Cu3 Ni2 in No. 213 was studied in r2SCAN, where its theoretical energy band gap equals 0.00 eV.